Crystal & Symmetry & System & Functional & Remark & Result \\
\hline
XeF2 on the fluorinated (001) surface of monoclinic HfO2 carrying 7.6 bridging F atoms per nm² & - & coverage 0.95 per nm², intact & r2SCAN+rVV10 & one of several forms of this termination; the surface is metastable, as it has a lower form; at best metastable, as a reacted form is lower in r2SCAN+rVV10 & deformation energy of the surface 0.20 eV; deformation energy of the adsorbate 0.09 eV; interaction energy of the deformed adsorbate and surface -1.36 eV; nonlocal dispersion term of the adsorption energy -0.25 eV; zero-point energy change on adsorption 0.02 eV; highest harmonic wavenumber of the adsorbate 562 cm-1 \\
methyl-functionalized amorphous SiO2 (model of SiOCH) with 2.8 Si-CH3/nm² and 1.4 OH/nm² & - & reaction OH* + OctSH → C8H17S* + H2O (OctSH = 1-octanethiol), 2.90 nm² cell & HSE06-D3(BJ)//r2SCAN+rVV10 & r2SCAN+rVV10 missed its lab check on barriers; one patch of a glass that a learned potential made; the slab may have a lower form & activation barrier (from the adsorbed state) 1.60 eV; transition-state energy (relative to the separated reactants) 0.58 eV \\
dissociative electron attachment to gas-phase CHClBrI yielding I⁻ and CHClBr & - & - & ωB97M-V//ωB97X-D3(BJ) & not checked against measurements & thermochemical threshold energy at 0 K -1.10 eV \\
Si adatom on the terminating Si layer of C40-structured TaSi2(10-10) & - & top atoms shifted to the lowest form found in the cut's own cell & r2SCAN + transition-state theory with r2SCAN vibrations & this method missed its lab check on pure metals' adatoms; its lowest form is Si vacancy plus 2 × Si adatom; a lower path may exist; this form of the face wouldn't be stable in equilibrium & log10 of the defect's own diffusion coefficient in cm²/s at 300 °C (along [010]) -13.1 \\
Ir(111) with adsorbed CH3N(CH2)CH3 & - & - & rev-vdW-DF2 & - & net Bader charge on the adsorbate 0.05 e; work function change on adsorption (one adsorbate per 1.03 nm²) -1.23 eV; highest harmonic wavenumber of the adsorbate 3030 cm-1 \\
β-phase Ga2O3 (C2/m) doped on Ga sites to Hf/(Hf + Ga) = 2.5 at.% (9.5×10²⁰ Hf atoms/cm³) & - & periodic array of neutral dopants, site beside 6 O, at the undoped r2SCAN lattice, no spin-orbit coupling & r2SCAN & not checked against measurements & Fermi level above the conduction band edge (undoped host with as many electrons in jellium) 1.046 eV \\
fluorinated bixbyite In2O3(111), with 3.4 F per nm² & - & reaction In* + 3 F* + 3 SiBr4(g) → In vacancy + InBr3(g) + 3 SiFBr3(g) at a top In atom (originally bonded to 3 O and 3 F), 1.78 nm² cell & HSE06-D3(BJ)//r2SCAN+rVV10 & r2SCAN+rVV10 missed its lab check on which materials etch & overall reaction energy per atom removed 2.15 eV \\
tetragonal BaNiSn3 & I4mm, no. 107 & r2SCAN structure & PBEsol + Boltzmann transport with a constant relaxation time & the same calculation in r2SCAN missed its lab check on Hall coefficients for a constant mean free path & ordinary weak-field Hall coefficient at 295 K (negative if electron-like) (field along a) 3.43 ×10⁻¹⁰ m³/C; ordinary weak-field Hall coefficient at 295 K (negative if electron-like) (field along c) 4.70 ×10⁻¹⁰ m³/C; ordinary weak-field Hall coefficient at 295 K (negative if electron-like) (averaged over directions) 3.85 ×10⁻¹⁰ m³/C \\